First-principles data

| crystal | symmetry | theory | PDOS(EF) of titanium 3d orbitals per eV per atom of Ti | PDOS(EF) of niobium 4d orbitals per eV per atom of Nb | PDOS(EF) of carbon 2p orbitals per eV per atom of C | PDOS(EF) of phosphorus 3p orbitals per eV per atom of P |
|---|---|---|---|---|---|---|
| Ti2Nb4C3P3 | C2/c | DFT-r2SCAN | 0.45 | 0.40 | 0.048 | 0.072 |